Formula; Space group; Case; Theory; Remark; Relative energy vs. the run started from ferromagnetic order [meV per Fe atom]
Fe4 Pd3 Pt1; I4/mmm; ferromagnetic (100) planes stacked antiferromagnetically; DFT (r2SCAN); doubtful: it includes the strain energy of another functional's geometry; 335.4